gas-phase dissociative ionization e⁻ + ZnMe(NEt2) → Zn(NEt2)⁺ + CH3 + 2 e⁻ / ωB97M-V//ωB97X-D3(BJ) (remark: not checked against measurements) / thermodynamic energy threshold E_thr at 0 K: 10.41 eV
near-interface oxygen vacancy in a-Al2O3/a-InGa3Zn2O8, 1.6 Å into the amorphous InGa3Zn2O8 from interface 2, at a site bonded to 1 Ga + 2 Zn / r²SCAN (remark: one site in one model; one charge is only metastable; the glass itself may hold the carrier; includes a wider rearrangement of the stack; a lower structure may be missing; the same calculation in HSE06 missed its lab check) / ε(+2/0) − E_VBM, a-InGa3Zn2O8: 2.59 eV
zinc-blende SiGe, H_i-B_Ge, an ordered alloy, charge -1, spin 1/2, about C3v symmetry, nucleus: Si with 4 Ge at 2.40 to 2.41 Å, 6.79 Å from the atom with the most spin, mean of 3 alike / r2SCAN on HSE06 geometries (remark: this charge is never the stable one; probably depends on the cell's size) / Voronoi spin population of the atom: 0.002 electrons
monoclinic HfO2(-111) hydroxylated to 2.3 bridged and 2.3 terminal OH groups/nm², C atom (bonded to O and 2 C) of intact adsorbed acetylacetone (enol), coverage 0.76 per nm² / r2SCAN ΔSCF on r2SCAN+rVV10 geometries (remark: not checked against measurements; at best metastable, as a reacted form is lower; a bond of the surface opens) / C 1s core-level binding energy shift ΔEB referenced to C bonded to O and 2 C in the free Hacac molecule (1.25, 1.43 and 1.50 Å from its heavy neighbors): -1.69 eV / initial-state part of the C 1s shift (relative to C bonded to O and 2 C in gaseous Hacac, 1.25, 1.43 and 1.50 Å from its heavy neighbours): -0.33 eV / final-state (screening) part of the C 1s shift (relative to C bonded to O and 2 C in gaseous Hacac, 1.25, 1.43 and 1.50 Å from its heavy neighbours): -1.36 eV
tetragonal P42/nmc HfO2 with Al substituting 12.5% of the cation sites and F substituting 6.25% of the anion sites, stress-free, one quasi-random Hf28Al4O60F4 cell / HSE06 (remark: not checked against measurements; the tetragonal cell is distorted, and is tetragonal only on average; the cell is held, and may deform if free) / average high-frequency dielectric constant ε∞: 4.16
reaction between adsorbed cyclo[C(C(CH3)2)CHCHC(CH2)CHCH] and adsorbed O that yields adsorbed cyclo[C(C(CH2)(CH3))CHCHC(CH2)CHCH] and OH on Ru(0001) / RPBE//rev-vdW-DF2 (remark: not checked against measurements) / surface reaction energy ΔE, each adsorbate in its own cell: 0.36 eV
HCO* dissociation to CH* + O* over the hexagonal MoSi2(10-11) surface with Si termination / harmonic transition-state theory on rev-vdW-DF2 (remark: this method missed its lab check on barriers) / log10 of the forward rate constant in s⁻¹ at 200 °C: 8.7 / log10 of the forward rate constant in s⁻¹ at 300 °C: 9.5 / log10 of the forward rate constant in s⁻¹ at 400 °C: 10.0 / 300 °C reverse rate constant per site at unit coverages, log10(k/s⁻¹): 0.3
a-InGaZnO (In:Ga:Zn = 2:3:1), Zn atom (neighbours O at 1.94, 1.94 and 1.98 Å; H at 1.62 Å; nearest metal Zn at 2.88 Å; 1.62 Å from the defect) at interstitial H (charge -1; as H on metal; nearest metals Zn at 1.6 Å, Ga at 1.9 Å, Zn at 2.3 Å, Ga at 2.8 Å and Ga at 3.0 Å) / HSE06 on r2SCAN geometries (remark: such values missed their lab check; a learned potential made the glass; usually not the lowest form at this charge; the sign means little, as η is near 1) / nuclear quadrupole coupling constant C_Q of ⁶⁷Zn: 8.0 MHz / EFG tensor asymmetry: 0.97
gaseous MnOCl2⁻, quintet, anion of: dichlorooxomanganese / ωB97X-D3(BJ) / Hirshfeld charge on Mn: 0.28 e / Hirshfeld charge on O: -0.43 e / Hirshfeld (stockholder) charge of each Cl atom: -0.43 e / Hirshfeld spin population on the Mn atom: 4.31 / Hirshfeld spin population on the O atom: -0.53 / spin population (Hirshfeld) of each chlorine atom: 0.11
B4C in Cm, F_i center, with the pure elements as reservoirs / HSE06 (remark: a lower state may be missing; not checked against measurements) / midgap formation energy: 0.38 eV / favored charge state for the Fermi level at the gap center: 1 e / formation energy in the +1 charge state with the Fermi level at the valence band maximum: -1.52 eV / formation energy in the -1 charge state with the Fermi level at the valence band maximum: 4.25 eV
the gas-phase reaction Si(NMe2)3(OiPr) → Si(NMe2)3(OH) + propene / ωB97M(2)//PBE0-D3(BJ) (remark: not checked against measurements) / 298 K reaction enthalpy: 68.0 kJ/mol
amorphous phase of InGaZnO4 (270 K/ps quench), Zn atom (neighbours O at 1.94, 1.97, 1.99 and 2.04 Å; nearest metal Ga at 2.80 Å; 5.52 Å from the defect) at an O vacancy holding one H (charge 0; as H on metal; the missing O was bonded to 1 In, 1 Ga and 2 Zn; nearest metals Ga at 1.9 Å, Zn at 2.4 Å, Zn at 2.5 Å, In at 2.9 Å and Ga at 3.4 Å) / HSE06 on r2SCAN geometries (remark: a learned potential made the glass; this form is never the stable one in HSE06) / spin-up minus spin-down s-electron count in the atomic PAW sphere: 0.000 electrons / p contribution to the atom's net spin in its projector augmented-wave (PAW) sphere: 0.002 electrons / local d spin magnetization in the PAW sphere: 0.010 electrons
elementary step C2H2_ad → 2 CH_ad on Rh(111) with a Zn precoverage of 15.9 × 10¹⁴ atoms/cm², 1.01 nm² cell / optB88-vdW//rev-vdW-DF2 (remark: the same calculation in rev-vdW-DF2 missed its lab check on clean surfaces' barriers; the saddle has no imaginary mode on a rigid slab; the clean surface's value is doubtful) / ΔETS relative to the clean surface (gas-phase reference for both): 3.70 eV
hydrogen interstitial (H_i) in the vicinity of the Al2O3–4H-SiC(0001) interface, 2.5 Å into the 4H-SiC from interface 1, the Si face, (0001), of 4H-SiC against Al2O3, bonded to 1 C + 1 Si at charge +1, bonded to 3 Si at charge -1 / HSE06 (remark: one site in one model; this method missed its lab check) / isotropic 1H hyperfine splitting constant of the atom bearing the most spin density, in the 0 charge state: 1048.2 MHz
the gas-phase oxidative addition Rh(hfac)(CO)2 + H2 → RhH2(hfac)(CO)2, hfac: hexafluoroacetylacetonate / ωB97X-D3(BJ) / Hirshfeld atomic charge on rhodium in reactant 1: 0.25 e / second-reactant H-H bond length for the bond that reacts: 0.76 Å / Mayer bond order (MBO) of the second reactant's reacting H–H bond: 1.00
a-InGaZnO (In:Ga:Zn = 1:1:2), O atom (bonded to 1 In, 2 Ga and 1 Zn at 1.89 to 2.44 Å), defect-free, quenched sample 4 / r²SCAN (remark: such values missed their lab check; a learned potential made the glass) / nuclear quadrupole coupling constant C_Q of ¹⁷O: 5.27 MHz / EFG tensor asymmetry: 0.23